HSE06 gives an added C atom (bonded to 3 C at 1.50 to 1.55 Å; 2.3 Å into the 4H-SiC from the interface) at C on Si's site (charge +1; spin moment 1 μB; 2.3 Å into the 4H-SiC from the interface) in a stack of SiO2 on 4H-SiC(1-100) (remark: one small model of the interface) an IAO partial charge on C in the ground state of 0.20 e.